Computed values

[r2SCAN] intermetallic NbFe3Ni12 (P4/mmm, no. 123): electric field gradient V_zz at Nb = 0.85 ×10²¹ V/m², quadrupole asymmetry parameter for niobium = 0.00, magnitude of e²qQ/h at the Nb site = 6.59 MHz, maximum niobium nuclear quadrupole resonance (NQR) frequency = 1.10 MHz
[r²SCAN+U] cesium iron fluoride CsFeF3 (Cmmm, no. 65): number of electrons in occupied 5p states per Cs atom = 5.9, VBM-referenced center of mass of the occupied Cs 5p partial DOS = -6.88 eV, number of electrons in occupied 3d states per Fe atom = 6.1, VBM-referenced center of mass of the occupied Fe 3d partial DOS = -3.37 eV, number of electrons in occupied 2p states per F atom = 5.8, VBM-referenced center of mass of the occupied F 2p partial DOS = -4.30 eV
[r²SCAN+U] Ba2CaPuO6 (C2/m): magnetic moment per atom = 0.00 μ_B/atom
[r²SCAN+rVV10] Rb2Ag2BaCl6 (C2/m): energy above hull (E_hull) = 98 meV per atom, E_coh per atom = 3.45 eV/atom, D_calc = 3.45 g cm⁻³
[r2SCAN] La4Ti2O4Se5 (Cmc21): energy above hull (E_hull) = 0.0 meV per atom, E_coh per atom = 6.08 eV/atom, D_calc = 5.94 g cm⁻³
[r²SCAN shifted to the HSE06 gap] orthorhombic lithium titanium oxyphosphate: n_∞ = 1.85, ion-clamped dielectric constant = 3.42, refractive index at 589 nm = 1.88, long-wavelength refractive-index anisotropy = 0.172, birefringence at 589 nm = 0.188, constringence = 34
[r2SCAN] Ir3Ge2P2 (P2_1/c, no. 14): ε_1 at 633 nm = 9.0, absorptive part ε_2 of the complex permittivity for 633 nm light = 16
[r²SCAN+U] WSi2O6 (C2/c, no. 15): opposite-spin valence band edge below the VBM = 2.34 eV, conduction band edge splitting ΔE_c between spin channels = 0.97 eV
[r2SCAN] radium scandium osmium oxide Ra2ScOsO6 (Fm-3m, no. 225): computed electronic band gap = 0.58 eV
[r2SCAN] SrYbZn2O2S2 (P3m1): abs. cross section per particle volume (small sphere in water, 400–700 nm) = 4.7 μm²/μm³, abs. cross section per particle volume (small sphere in water, 700–1350 nm) = 3.0 μm²/μm³
[r2SCAN] zirconium nickel silicide Zr2Ni3Si (P6_3/mmc, no. 194): formation energy = -0.64 eV/atom
[r2SCAN] barium rhodium silicide BaRh2Si2 (P2_1/c, no. 14): barium 5d density of states at the Fermi energy per eV per barium atom = 0.35, rhodium 4d density of states at the Fermi energy per eV per rhodium atom = 0.27, silicon 3p density of states at the Fermi energy per eV per silicon atom = 0.25